First-principles data

Y2ZrO5 (yttrium zirconium oxide) (#62) was studied in DD-RSH-CAM with spin-orbit coupling, where its calculated bandgap difference (lowest direct − fundamental, DD-RSH-CAM) equals 0.00 eV. Within DD-RSH-CAM with spin-orbit coupling, SiAs4Se8 (#81) is found to have a calculated bandgap difference (lowest direct − fundamental, DD-RSH-CAM) of 0.19 eV. Within DD-RSH-CAM with spin-orbit coupling, CaZn3O4 (calcium zinc oxide) (#221) is found to have a calculated bandgap difference (lowest direct − fundamental, DD-RSH-CAM) of 0.52 eV. AgAlGeSe4 (I-4) was studied in DD-RSH-CAM with spin-orbit coupling, where its calculated bandgap difference (lowest direct − fundamental, DD-RSH-CAM) equals 0.06 eV. Within DD-RSH-CAM with spin-orbit coupling, BaCa2Si3O9 (#2) is found to have a calculated bandgap difference (lowest direct − fundamental, DD-RSH-CAM) of 0.00 eV. Sb8Se3S9 (#2) was studied in DD-RSH-CAM with spin-orbit coupling, where its calculated bandgap difference (lowest direct − fundamental, DD-RSH-CAM) equals 0.11 eV. PbGeO3 (#148) was studied in DD-RSH-CAM with spin-orbit coupling, where its calculated bandgap difference (lowest direct − fundamental, DD-RSH-CAM) equals 0.30 eV. Within DD-RSH-CAM with spin-orbit coupling, SrCuScS3 (Cmcm) is found to have a calculated bandgap difference (lowest direct − fundamental, DD-RSH-CAM) of 0.26 eV.